Computed values

tetragonal Ti$_{5}$Zn in P4/mmm by DFT-r2SCAN → enthalpy of formation -0.05 eV/atom